| Crystal | Symmetry | System | Theory | Remark | Result |
|---|---|---|---|---|---|
| trigonal Hg1 Mg1 S3 Zn1 | P3m1, no. 156 | neutral native zinc interstitial (Zn(i)), 48 atoms/cell | r²SCAN | - | largest atomic shift in the host crystal 2.253 Å |
| monoclinic Se6 Ti1 V1 Zr1 | Cm, no. 8 | - | vdW-DF2 | - | magnetic moment per atom 0.1 μB per atom |
| cubic Ag1 Ba1 Bi1 Sr1(110) surface | F-43m, no. 216 | 11.5 Å thick layer | r2SCAN+SOC | doubtful: it includes the strain energy of another functional's geometry | γ_surf 0.5 J/m^2 |
| monoclinic Mo1 Ta3 W3 | Cm, no. 8 | neutral vacancy on the tantalum sublattice (V(Ta)) (site 3 of 3), 28 atoms/cell | GGA-PBEsol | - | electronic density of states near the Fermi level (within about 0.4 eV) 0.702 states/eV per atom |
| M-YTaO4 | C2/c | Fe substituting for Ta, 1 in 4 | optB86b-vdW+U | - | net spin magnetisation per cell 3 μB; maximum local spin moment 2.975 μB |
| orthorhombic Ba1 Cu1 Se3 Y1 | Cmcm, no. 63 | - | DFT-LDA | - | computed largest spacing between adjacent energy levels near the Fermi level 0.927 eV; computed electronic gap between occupied and empty levels 0.927 eV |
| monoclinic La1 Ni2 Pt1 | C2/m, no. 12 | neutral vacancy on the nickel sublattice (V(Ni)), 36-atom supercell, elemental reference states | r2SCAN+rVV10 | doubtful: it includes the strain energy of another functional's geometry | ΔE_f 1.2 eV |
| monoclinic Co3 Cu1 Ni1 | Cm, no. 8 | - | GGA-PBEsol | - | formation energy per atom 0.1 eV/atom |
| MgZr2N3 | Pnma | (001) surface, 9.5 Å film | r²SCAN | - | WF 2.6 eV |
| rhombohedral Al6 Ni1 | R-3, no. 148 | - | GGA-PBEsol | - | mean atomic volume 15 Å³ per atom |
| orthorhombic La1 P1 Se1(110) surface | Pnma, no. 62 | 10.3 Å thick layer | r²SCAN | - | γ_surf 0.7 J/m^2 |
| tetragonal Mg3 O4 Zn1(100) surface | P4/nmm, no. 129 | 4.5 Å thick layer | r²SCAN | - | electron affinity χ 3.3 eV |
| AgHg2BSe4 | I-4 | - | GGA-PBEsol | - | lowest optical-branch frequency at the BZ center (negative for an imaginary mode) 16.51 1/cm |
| monoclinic Pb6 S1 Te5 | C2/m, no. 12 | - | MACE-MPA-0 (machine-learned potential) | - | mean atomic volume 34 Å³ per atom |
| rhombohedral Al1 Ga2 Ni4 Y1 | R-3m, no. 166 | - | SevenNet-l3i5 (machine-learned potential) | - | compression modulus 127 GPa |
| monoclinic Al2 As3 Ga2 P1 | Cm, no. 8 | - | HSE | - | computed largest spacing between adjacent energy levels near the Fermi level 1.989 eV; computed electronic gap between occupied and empty levels 1.989 eV |